Simulation summary

Crystal & Space group & Case & Theory & Remark & Result \\
\hline
Ga6Al2As7Sb & Pmm2 & S substituting for As (site 3 of 4), 1 in 14 & DFT (r2SCAN) & - & substitutional energy 0.54 eV \\
scandium telluride (ScTe4) & - & (100)-oriented film, thickness ≈ 13 Å & DFT (PBEsol) & - & electron affinity χ 4.86 eV \\
tetragonal Mg2Sc3Cu intermetallic & P4/mmm, No. 123 & silver at the magnesium position (Ag_Mg), 1/8 substitution & hybrid DFT (HSE06) & - & mean density of states in a window of roughly ±0.4 eV centred on EF 0.586 states/eV per atom \\
trigonal barium calcium bromide (BaCa2Br6) & P-31m, No. 162 & (11-20) surface plane, 3.7 Å thick layer & hybrid DFT (HSE06) & - & theoretical minimum direct band gap 5.224 eV \\
hexagonal indium gallium selenide (InGaSe2) & P-6m2, No. 187 & tin at the gallium position (Sn_Ga) (next to 1 In and 3 Se), 1/12 substitution & HSE06+D3(BJ) & doubtful & theoretical maximum gap around the Fermi energy 0.454 eV; total spin moment per cell 1 Bohr magnetons \\
Al5As3Sb2 & Cm & (010) surface, 4.2 Å film & MS0 & doubtful: it includes the strain energy of another functional's geometry & surface energy 0.63 J/m² \\
triclinic magnesium cadmium telluride (MgCdTe2) & P1, No. 1 & - & TASK & - & theoretical maximum gap around the Fermi energy 3.001 eV; theoretical HOMO-LUMO energy gap ΔEHL 3.001 eV \\
triclinic lead tin zinc telluride (Pb4SnZnTe6) & P1, No. 1 & neutral lead-on-tellurium antisite defect (Pb_Te) (next to 6 Pb), 36 atoms per supercell, pure elements as reference & PET-MAD-S 1.6 (machine-learned potential) & - & ΔEf 2.09 eV \\